First-principles data

Q: What does r2SCAN give for BiGa2AlO6 (space group C2/c)?
A: The occupation n_4p per Ga atom is 0.8, the Ga 4p-band center vs. VBM (occupied states) is -3.61 eV, the occupation n_3p per Al atom is 0.7, the Al 3p-band center vs. VBM (occupied states) is -3.66 eV, the occupation n_2p per O atom is 5.0 and the O 2p-band center vs. VBM (occupied states) is -2.54 eV.